Crystal  Space group  Case  Theory  Remark  Isotropic ¹⁸³W hyperfine coupling a [MHz]
InGaZnO4  P2/m  Mg on Zn's site next to W on In's site, Ga and Zn ordered in rows, charge +1, spin 1, on the In site with 6 O at a mean 2.19 Å, about C1 symmetry, nucleus: W with 6 O at 2.02 to 2.12 Å, part of the defect and with the most spin  DD-PBE0 on HSE06 geometries  transition-metal guests' couplings missed their lab check; sensitive to the k-mesh; much of the isotropic part may be the PAW potential's error; the PAW potential made test molecules' isotropic parts too large; rough, as it's sensitive to the k-mesh; the orbital term is left out, and may be large; the isotropic part lacks core polarization  -138